First-principles data

cubic Ge3 N4 in I-43d, O(N), 1 in every 16 substituted by PBEsol → lattice constant a 6.848 Å, mean distance from the doped site to its 3 nearest neighbours 1.932 Å, change in volume per atom 1.799 %